Calculations on K3Sc3Te5Se (space group Cm) with PET-OMat-S (machine-learned potential) yield a bulk modulus B0 of 31 GPa.